{"formula": "cubic NiSi2 (nickel disilicide)", "sg": "No. 225", "case": "unsupported Ø 1.97 nm nanowire with [110] axial orientation, made, 89 atoms per unit cell, composition Ni30Si59", "xc": "RPBE on rescaled r2SCAN geometries", "remark": "not checked against measurements", "formation energy per atom relative to the bulk compound at 0 K (chemical potential of excess atoms taken from nickel metal) [eV per atom]": 0.189, "excess energy per unit nominal surface area at 0 K with metallic nickel as the reference for surplus atoms [J/m^2]": 1.11}
{"formula": "an O vacancy holding two H in amorphous InGaZnO4 of low density (5.53 g/cm³)", "case": "mean over sites, Fermi level at the conduction band minimum, against ½O2 and ½H2", "xc": "HSE06", "remark": "a learned potential made the glass; not checked against measurements", "defect formation energy, q = +2 [eV]": 2.71, "defect formation energy, q = 0 [eV]": 3.43}
{"formula": "an O vacancy holding two H in amorphous In-Ga oxide (In:Ga = 2:1)", "case": "mean over sites", "xc": "HISS", "remark": "a learned potential made the glass; not checked against measurements; in r2SCAN it would probably ionise first at most sites", "lowest barrier for a single H hop between metal atoms, charge state 0 [eV]": 0.98}
{"formula": "vitreous Al2SiO5", "case": "one Ar atom, deepest energy well in a single cell, centered 2.56 Å from the closest atom of the undisturbed matrix, with a closest contact of 2.73 Å between Ar and O", "xc": "rev-vdW-DF2 on r2SCAN+rVV10 geometries", "remark": "not checked against measurements; a learned potential made the glass", "solution energy (relative to the free gas, negative if bound) [eV]": 0.24}
{"formula": "amorphous SiO2 with 4.1 OH/nm²", "case": "reaction C2H3O2* + H* → AcOH at a full inhibitor layer of acetic acid (bound by AcOH + OH* → C2H3O2* + H2O; 3.4 per nm²), simulation cell cross-section 1.45 nm²", "xc": "transition-state theory on ωB97M-V//r2SCAN+rVV10", "remark": "r2SCAN+rVV10 missed its lab check on layers' densities and losses; one patch of a glass that a learned potential made; the loss may only thin the layer; the slab has a lower form", "lg(r_net / s⁻¹) per site, competing pathways excluded, T = 150 °C": -4.7, "lg(r_net / s⁻¹) per site, competing pathways excluded, T = 250 °C": -1.3, "lg(r_net / s⁻¹) per site, competing pathways excluded, T = 350 °C": 1.0, "lg(r_net / s⁻¹) per site, competing pathways excluded, T = 450 °C": 2.7}
{"formula": "atomic Ni adsorbed on Al/Ni-terminated NiAl(110) precovered with 2.4 Ni(Cp) per nm²", "case": "cell cross-section 1.64 nm^2", "xc": "RPBE//rev-vdW-DF2", "remark": "the same calculation in rev-vdW-DF2 missed its lab check on clean surfaces; the clean surface's cell may differ in width", "weakening of adsorption relative to the clean surface (positive if weaker) [eV]": -0.31}
{"formula": "hexagonal Os (osmium)", "sg": "No. 194", "case": "freestanding 3.02 nm thick membrane with (0001) surface orientation, made, at 300 K, for charge transport in the [11-20] direction in a slab of 14 atomic planes", "xc": "RPBE on rescaled r2SCAN geometries", "remark": "not checked against measurements", "Sharvin conductance per unit width with E_F shifted by -0.2 eV [G₀/nm]": 48.7, "Sharvin conductance per unit width with E_F shifted by -0.1 eV [G₀/nm]": 47.2, "Sharvin conductance per unit width with E_F shifted by +0.1 eV [G₀/nm]": 48.8, "Sharvin conductance per unit width with E_F shifted by +0.2 eV [G₀/nm]": 50.4}
{"formula": "wurtzite zinc oxide", "case": "As_O, charge +1, spin 1, about C1 symmetry, nucleus: O with 4 Zn at 1.94 to 2.00 Å, 3.2 Å from the atom with the most spin", "xc": "PBEsol on HSE06 geometries", "¹⁷O hyperfine coupling (A_xx + A_yy + A_zz)/3 [MHz]": -10.8, "A_dip(¹⁷O) (A∥ = A_iso + 2A_dip) [MHz]": -6.18, "C_Q(¹⁷O) [MHz]": -1.13, "net spin within the atom's Voronoi cell [electrons]": 0.081}
{"formula": "clean molybdenum (110) surface", "case": "reaction MoCl5 → MoCl4* + Cl* at a full inhibitor layer of trichloro(propyl)silane (bound by Si(nPr)Cl3 → SiC3H7* + 3 Cl*; 2.0 per nm²), less one molecule per cell,, simulation cell cross-section 1.54 nm²", "xc": "optB88-vdW//r2SCAN+rVV10", "remark": "not checked against measurements; an unconfirmed saddle; the inhibitors move aside, over an unknown barrier; the reference layer relaxed to a lower form", "saddle-point energy relative to the isolated reactants [eV]": -4.54, "barrier height measured from the adsorbed state [eV]": 0.28}
{"formula": "h-boron nitride", "sg": "No. 194", "case": "Br_N", "xc": "DD-RSH-CAM", "FWHM at 300 K of the luminescence from electron capture by a centre of charge +1 [eV]": 0.76}
{"formula": "amorphous In-Ga-Zn-O (In:Ga:Zn = 1:1:4)", "case": "In atom (bonded to 6 O at 2.18 to 2.38 Å), pristine structure from quench run 2", "xc": "HSE06 on r2SCAN geometries", "remark": "such values missed their lab check, which had only other elements; a learned potential made the glass", "nuclear quadrupole interaction constant C_Q(¹¹⁵In) [MHz]": 249}
{"formula": "reaction Ru(acac)2(CO)2(g) + 2 BH3(g) → Ru(s) + 2 BH2OC(CH3)(CHC(CH3)(O))(g) + 1/4 Hacac(g) + 3/4 CO2(g)", "case": "Hacac: acetylacetone (enol), acac: acetylacetonate", "xc": "optB88-vdW//rev-vdW-DF2", "remark": "this method missed its lab check, putting depositions too far uphill", "electronic energy of reaction [eV]": -4.12, "Δ_rG at 200 °C, p_i = 1 bar for every gas [eV]": -3.79, "Δ_rG at 300 °C, p_i = 1 bar for every gas [eV]": -3.77, "Δ_rG at 400 °C, p_i = 1 bar for every gas [eV]": -3.74}
{"formula": "a single Co adatom on Si(111), with one F on each top Si atom", "xc": "r2SCAN+rVV10", "remark": "this method missed its lab check on metal adatoms; an idealized termination; one such structure, met by chance", "adsorption energy from the free atom, once it has entered or rearranged the surface [eV]": -3.330}
{"formula": "the reaction AlH2Br* → AlHBr* + H* on W(110)", "xc": "optB88-vdW//rev-vdW-DF2", "remark": "this method puts whole depositions too far uphill", "reaction energy relative to isolated adsorbed species, without coadsorbate interactions [eV]": -0.15}
{"formula": "m-hafnium oxide", "case": "H_i–N_i complex, charge 0, C1 symmetry, local vibrational mode: the 3rd highest of 4, a bend or wag of H across its bond to N", "xc": "r2SCAN", "harmonic vibrational wavenumber [cm^-1]": 991, "harmonic vibrational frequency with the defect's ¹⁴N replaced by ¹⁵N [cm^-1]": 989}
{"formula": "the gas-phase dissociative ionization e⁻ + NiBr(NH2) → Ni(NH2)⁺ + Br + 2 e⁻", "xc": "ωB97M-V//ωB97X-D3(BJ)", "remark": "not checked against measurements", "thermochemical reaction threshold ΔE(0 K) [eV]": 11.13}